Calculated properties

formula; symmetry; expt.; functional; result
SrZn2As2O8; P2_1/c, No. 14; -; r2SCAN; "density 4.24 g/cm³; energy above competing phases -23 meV/atom; cohesive energy 4.44 eV/atom"
BaSnF4; P4/nmm; density = 5.15 g/cm³ (tetragonal, X-ray density); r2SCAN; "density 5.29 g/cm³; energy above competing phases -26 meV/atom; cohesive energy 4.81 eV/atom"
Pd2Er2O7; Fd-3m, No. 227; -; r2SCAN; "density 8.57 g/cm³; energy above competing phases -117 meV/atom"
CuGe12Si16P3; P1, No. 1; -; r2SCAN+rVV10; "density 3.73 g/cm³; energy above competing phases 70 meV/atom; cohesive energy 4.37 eV/atom"
Ba2KAs; Cmcm, No. 63; -; r2SCAN+rVV10; "density 3.65 g/cm³; cohesive energy 2.80 eV/atom; states at Fermi level 0.383 per eV per atom"
Ni4La8Br7; C2/m, No. 12; -; r2SCAN; "density 6.00 g/cm³; energy above competing phases 6 meV/atom; cohesive energy 4.46 eV/atom; states at Fermi level 0.26 per eV per atom"
Cu2PtCo3; P-3m1, No. 164; -; r2SCAN; "density 11.62 g/cm³; energy above competing phases 44 meV/atom; cohesive energy 4.66 eV/atom; states at Fermi level 0.47 per eV per atom"
Nb5Si2S4; I4/mcm, No. 140; -; r2SCAN; "density 4.94 g/cm³; energy above competing phases 311 meV/atom; cohesive energy 5.62 eV/atom; states at Fermi level 0.27 per eV per atom"